Simulation summary

1. ZrO$_2$ (polar orthorhombic, No. 29) doped with La on 6.25% of cation sites and F on 3.12% of anion sites, zero pressure, one Zr$_{30}$La$_2$O$_{62}$F$_2$ SQS: r2SCAN+rVV10 effective number of nearest neighbors of F 2.8, mean bond distance of F to its bonded neighbours 2.220 Å
2. amorphous In-Zn-O with In:Zn = 1:5, O atom (bonded to 4 Zn; 2.78 Å from the defect) at interstitial H (charge -1; as H on metal; nearest metals Zn at 1.6 Å, Zn at 1.7 Å, Zn at 2.4 Å, Zn at 2.6 Å and Zn at 3.1 Å): DFT (r2SCAN) (remark: not checked against measurements; a learned potential made the glass; usually not the lowest form at this charge; without the cell's charged background, about 0.2 eV higher per unit of positive charge; with the core hole its sign may differ) initial-state O 1s core-level shift (CLS) from the mean O binding energy in the defect-free film 0.29 eV, O 1s binding energy shift in the initial-state approximation, relative to the same atom without the defect -0.06 eV
3. Pt2CdZn [P4/mmm], (111) top surface, current along [1-10], single crystal with fully diffuse surfaces: r2SCAN + a Boltzmann size-effect model (remark: not checked against measurements; its bulk resistivity comes from a calculation that missed its lab check) resistivity at 295 K for a film thickness of 5 nm 12.7 uOhm cm, resistivity at 295 K for a film thickness of 10 nm 8.58 uOhm cm, resistivity at 295 K for a film thickness of 20 nm 6.26 uOhm cm
4. amorphous In-Ga-Zn-O (In:Ga:Zn = 1:4:1), In atom (with a share of the trapped electrons; neighbours O at 2.13, 2.24 and 2.24 Å; nearest metal In at 2.82 Å; 2.6 Å from the defect) at interstitial H (charge -1; as a hydroxyl; nearest metals Ga at 2.4 Å, Ga at 2.5 Å, In at 2.6 Å, Ga at 2.7 Å and In at 2.9 Å): LAK ΔSCF on r2SCAN geometries (remark: not checked against measurements; a learned potential made the glass; metals trap two of the electrons, and in HSE06 such forms are almost never as stable as charge +1; includes a lasting rearrangement of the glass; without the cell's charged background, about 0.2 eV higher per unit of positive charge) In 3d core-level binding energy shift relative to the In average in the defect-free film -0.06 eV
5. amorphous Si$_{36}$N$_{22}$C$_{28}$H$_{54}$ (SiCN:H, [H] = 39 at.%), reaction Si-CH3 + H2 → Si-H + CH4 of one molecule with one Si-CH3 bond, a single typical 1.87 Å bond between the attacked Si (bound to 2 N, 2 C) and the leaving C (bound to 3 H, 1 Si, angles to the bond 107°, 111°, 115°): PBE0-D3(BJ) on r2SCAN+rVV10 geometries (remark: barely checked against measurements; the glass is a bond-switching model; other bonds change too; probably about 0.2 eV too low, to judge by coupled cluster on molecules) energy of the transition state with respect to the separated reactants (free molecule and glass) 2.80 eV, E$_a$ (from the molecule's lowest state next to the bond) 2.94 eV
6. wurtzite GaN alloyed with Ca and Nb at 33.3% and 16.7% of the cation sites, respectively, zero pressure, one Ga$_{24}$Ca$_{16}$Nb$_8$N$_{48}$ SQS: r2SCAN+rVV10 mean q$_B$(Ga) 1.60 e, mean q$_B$(Nb) 2.32 e, mean q$_B$(Ca) 1.45 e, mean q$_B$(N) -1.67 e
7. amorphous Si$_3$N$_4$ surface with 4.3 NH$_2$ nm⁻² and 4.3 NH nm⁻², MoCl5 adsorbed on a full inhibitor layer of pinacolborane (bound by HBpin + H* → BC6H12O2* + H2; 1.7 per nm²), less one molecule per cell,, in-plane cell area 1.16 nm²: HSE06-D3(BJ)//r2SCAN+rVV10 (remark: not checked against measurements; one patch of a glass that a learned potential made; the slab has a lower form) adsorption energy for molecular (undissociated) adsorption, negative if favourable -1.67 eV
8. hafnon (HfO$_4$Si), F$_\text{O}$-B$_\text{Si}$ complex, charge 0, Cs symmetry, local vibrational mode: the highest of 3: DFT (r2SCAN) (remark: its lab check passed, but had no case like this) isotopic shift Δν in the harmonic approximation (¹⁰B relative to ¹¹B at the B atom of the defect) 41.0 cm^-1, harmonic wavenumber shift Δν for ¹⁸O-for-¹⁶O substitution at one oxygen atom 1.39 Å from the defect's boron -7.4 cm^-1
9. unsupported 8-cation-layer (101) slab cleaved from ferroelectric o-Hf$_{0.5}$Zr$_{0.5}$O$_2$ (Pca21), polar axis c, Hf and Zr in alternate planes, with 1 × (O²⁻ added on the positive face and O²⁻ taken off on the negative face) per 37 Å² cell: LDA on r2SCAN+rVV10 geometries (remark: not checked against measurements; includes the effect of the field from its faces' net charge; it may have no barrier to the lower form; only metastable) surface excess energy per unit area relative to the parent crystal, averaged over both sides 2.178 J m⁻², ΔE vs. bulk monoclinic (P21/c) 668.8 meV per cation, formation energy per surface charge pair, referenced to the bare film (negative values are favorable) 0.563 eV
10. the aqueous conversion of [Cd(NO3)2(H2O)4] (pentagonal bipyramidal, singlet, ligand bound by 3 O) to [Cd(NO3)2(H2O)2] (octahedral, singlet, ligand bound by 4 O), balanced by liquid water; ligand, in any protonation state: nitrate: PBE0-D3(BJ)/SMD//B3LYP-D4 with no outer waters (remark: not checked against measurements) standard-state Gibbs free energy change (25 °C) 5.0 kJ mol⁻¹
11. adsorbate-free Ru (0001) facet, surface Ru atom (bonded to 9 Ru, and to N and Hf of the adsorbate; 0.1 Å above the adsorbate-free surface's top heavy atom; one of 2 alike) beside the adsorbed product of the step Hf(NMe2)4 → Hf(NMe2)3* + NMe2*, adsorbate coverage of 0.99 per nm²: r2SCAN ΔSCF on r2SCAN+rVV10 geometries (remark: its lab check passed, but had no case like this; the product may have lower forms) Ru 3d5/2 core-level binding energy (CLBE, Fermi-level reference, aligned to one measured peak) 279.81 eV, ΔBE(Ru 3d5/2) vs. the substrate peak -0.19 eV, initial-state component of the Ru 3d5/2 binding energy shift with respect to the substrate line -0.21 eV, final-state relaxation term in BE(Ru 3d5/2) − BE(substrate Ru 3d5/2) 0.02 eV
12. amorphous SiO2 with 4.1 OH per nm², C atom (in C3H6O; bonded to 3 H and C; C-C 1.51 Å) of reacted acetone (inserted into a surface Si-O bond), coverage 0.69 per nm²: PBEsol ΔSCF on r2SCAN+rVV10 geometries (remark: not checked against measurements; one small patch, and a learned potential made the glass; the surface is metastable, as it has a lower form; other products may be lower) core-level C 1s binding-energy shift (relative to C bonded to 3 H and C in gaseous acetone) -0.74 eV